{"compound": "TaPd6Te", "space_group": "P4/mmm", "system": "neutral Pd vacancy (next to 8 Pd, 2 Ta and 2 Te), 32-atom cell", "method": "PBEsol", "DOS within ~0.4 eV of E_F [states/eV per atom]": 0.523}
{"compound": "SrYMg4Pt2", "space_group": "Pm", "method": "optPBE-vdW", "calculated energy band gap [eV]": 0.00}
{"compound": "Cs2OsCl5Br (100)", "space_group": "I4mm", "system": "3.6 Å film", "method": "PBEsol", "DOS within ~0.2 eV of E_F [states/eV per atom]": 0.872, "electron spin polarization in an energy window around E_F [%]": -100, "maximum atom-resolved spin moment [μB]": 1.227}
{"compound": "CuAg3Hf2P4", "space_group": "Cm", "method": "PBEsol", "formation energy [eV per atom]": -0.46}
{"compound": "LaFe2AlO6", "space_group": "Imm2", "system": "(100) surface, 5.6 Å film", "method": "r²SCAN", "calculated energy band gap [eV]": 0.43}
{"compound": "Y2RuNi (110)", "space_group": "P4/mmm", "system": "9.5 Å film", "method": "r²SCAN", "remark": "doubtful", "DOS within ~0.2 eV of E_F [states/eV per atom]": 0.784}
{"compound": "HfTiPd4Al2 (11-20)", "space_group": "P-6m2", "system": "4.2 Å film", "method": "HISS", "E_vac − E_F [eV]": 4.52}
{"compound": "Ca2ScO3 (001)", "space_group": "Immm", "system": "4.9 Å film", "method": "MACE-MPA-0 (machine-learned potential)", "E_surf [J m-2]": 0.77}
{"compound": "Mn2FeB2 (101)", "space_group": "P4/mbm", "system": "7.7 Å film", "method": "HSE06", "remark": "doubtful", "E_vac − E_F [eV]": 4.21}
{"compound": "CaRuAsF (101)", "space_group": "P4/nmm", "system": "10.8 Å film", "method": "r²SCAN", "E_surf [J m-2]": 1.18}
{"compound": "Sc4InGeC2 (11-20)", "space_group": "P-6m2", "system": "8.2 Å film", "method": "r²SCAN", "mean nearest-neighbour distance [Å]": 2.340, "extent of the slab's atomic coordinates along the surface normal [Å]": 6.510, "minimum nearest-neighbour distance [Å]": 2.120}
{"compound": "B2 CoAl", "space_group": "Pm-3m", "system": "Li substituting for Co, 1 in 16", "method": "r²SCAN", "DOS within ~0.4 eV of E_F [states/eV per atom]": 0.375}